First-principles data

vdW-DF-cx run on monoclinic ordered In0.4Ga0.2Al0.4As (Cm), As-site Si (SiAs) (next to 1 Al and 3 In), 1 out of 15 (remark: doubtful: it includes the strain energy of another functional's geometry) finished: substitution energy = 1.4 eV
MACE-MPA-0 (machine-learned potential) run on trigonal ordered Ga0.5Al2.5N2As (P3m1), N-site C (CN) (site 1 of 4), 1 out of 16 finished: substitution energy = 2.6 eV
PET-OMAD-S (machine-learned potential) run on Cd4SSeTe2 (R3m), Ga substituting for Cd (next to 3 Se and 1 Te), 1 in 16 finished: substitution energy = 0.6 eV
LAK run on InAlP2 (P-4m2), Cd substituting for Al, 1 in 8 (remark: doubtful: it includes the strain energy of another functional's geometry) finished: substitution energy = 2.0 eV
PBE+D3(BJ) run on In2GaAlN4 (I-4), Cd substituting for Ga, 1 in 4 (remark: doubtful: it includes the strain energy of another functional's geometry) finished: substitution energy = 3.5 eV
r2SCAN run on rhombohedral ordered Hf0.5Ti0.5C (R-3m), C-site B (BC), 1 out of 14 finished: substitution energy = 1.4 eV
PBE run on monoclinic Ga4CdAs4Se (Cm), Ga-site Ge (GeGa) (site 2 of 4), 1 out of 12 (remark: doubtful) finished: substitution energy = 0.9 eV
PBEsol run on Ti4Nb3Al9 (P4/mmm), V substituting for Ti (site 3 of 3), 1 in 8 finished: substitution energy = 0.7 eV
PET-OMAD-S+D3(BJ) (machine-learned potential) run on tetragonal PtLi2H4 (I4/mmm), Pt-site Ag (AgPt), 1 out of 4 finished: substitution energy = 2.7 eV
r2SCAN run on monoclinic Ga2InP3 (Cm), P-site Ge (GeP) (next to 3 Ga and 1 In), -3.6% biaxial strain in the (11-20) plane (cubic {110}), 1 in 12 substituted finished: substitution energy = 1.7 eV
PBEsol run on monoclinic ordered InSe0.25S0.75 (Pm), S-site N (NS) (site 1 of 3), 1 out of 12 finished: substitution energy = 2.8 eV
LDA run on triclinic Bi4Sb2STe8 (P-1), Bi-site Ge (GeBi) (next to 2 S and 4 Te), 1 out of 8 (remark: doubtful: it includes the strain energy of another functional's geometry) finished: substitution energy = 0.6 eV
PBEsol run on orthorhombic ordered Sn0.5Si0.5O2 (Cmmm), Sn-site Zr (ZrSn), biaxial ε_∥ = +2% on (001) ≡ {001}_tet, doping level 1/4 finished: substitution energy = -4.8 eV
r2SCAN run on Ti2CGe MAX phase (P63/mmc), Ti-site vanadium, 1 out of 16 (remark: doubtful: it includes the strain energy of another functional's geometry) finished: substitution energy = 0.8 eV
SevenNet-l3i5 (machine-learned potential) run on tetragonal ordered AlP0.5As0.5 (P-4m2), P-site Te (TeP), 1 out of 8 finished: substitution energy = 0.6 eV
PET-OMat-S (machine-learned potential) run on rhombohedral TaS2 (R-3m), S-site I (IS) (site 2 of 2), 1 out of 16 (remark: doubtful: it includes the strain energy of another functional's geometry) finished: substitution energy = 1.0 eV
PBE run on trigonal ordered In0.5Ga0.5P0.5As0.5 (P3m1), In-site Zn (ZnIn) (next to 3 As and 1 P), 1 out of 8 (remark: doubtful: it includes the strain energy of another functional's geometry) finished: substitution energy = 0.0 eV
PET-OMAD-S (machine-learned potential) run on monoclinic ordered W0.25Mo0.75S0.25Te1.75 (Pm), S-site As (AsS), 1 out of 4 (remark: doubtful: it includes the strain energy of another functional's geometry) finished: substitution energy = 1.5 eV
SevenNet-l3i5 (machine-learned potential) run on monoclinic ordered Ga0.5Al1.5O3 (Cm), O-site N (NO) (site 1 of 6), 1 out of 18 finished: substitution energy = 5.2 eV
r²SCAN+rVV10 run on TaMoO4 (P-6m2), Sb substituting for Mo, 1 in 4 (remark: doubtful: it includes the strain energy of another functional's geometry) finished: substitution energy = 5.9 eV
PBE+D3(BJ) run on InS (P63/mmc), Sn substituting for In, 1 in 16 finished: substitution energy = 1.2 eV
WC run on trigonal Ti3CN2 (P-3m1), N-site Se (SeN), 1 out of 8 (remark: doubtful: it includes the strain energy of another functional's geometry) finished: substitution energy = 4.6 eV
PBE run on tetragonal Mn2KAs2 (I4/mmm), Mn-site Cu (CuMn), 1 out of 10 finished: substitution energy = 0.4 eV
PBE run on trigonal AlGa5P4As2 (P3m1), Ga-site Hg (HgGa) (site 3 of 5), 1 out of 15 (remark: doubtful) finished: substitution energy = 1.4 eV